DFT results

orthorhombic hafnium oxide (space group Pca2_1, no. 29), N_{O}–C_{O} complex, charge 0, spin 1/2, on the O site with 4 Hf at a mean 2.18 Å and the O site with 4 Hf at a mean 2.18 Å, about C1 symmetry, nucleus: Hf with 6 O at 2.03 to 2.38 Å and 1 C at 2.57 Å, 2.57 Å from the atom with the most spin
functional: r²SCAN on HSE06 geometries
remark: the electron may be partly the host's own; the isotropic part lacks core polarization
isotropic hyperfine coupling constant of ¹⁷⁷Hf: 33.2 MHz
¹⁷⁷Hf anisotropic hyperfine parameter b (A∥ = a + 2b): 6.19 MHz